First-principles data

Crystal & System & Functional & Remark & Enthalpy (energy) relative to the AbbA BccB stacking [meV per unit cell] & Distance from the top atomic plane of the lower layer to the bottom atomic plane of the upper layer [Å] \\
\hline
GaSe/GaSe bilayer at 0° twist with its top layer translated halfway from AbbA BccB to AbbA CaaC registry & 1 GPa out-of-plane compression, bottom-to-top site notation, anions capitalized & r2SCAN+rVV10 & not checked against measurements & 22.28 & 3.236 \\